Simulation summary

compound	system	functional	remark	stable charge with the Fermi level at the VBM of 4H-SiC [e]	stable charge with the Fermi level at the CBM of 4H-SiC [e]
near-interface C dangling bond (three C–Si back bonds) in SiO<sub>2</sub>/4H-SiC(11-20) after F addition	interface 2, depth 0.9 Å on the 4H-SiC side	r2SCAN meta-GGA	one site in one model; shallow levels aren't counted; a lower structure may be missing; the passivant doesn't stay bonded at the defect; the defect moves or rebonds away from this site; its rebonding leaves an atom further out short of a bond; its depth differs with its charge	0.00	-2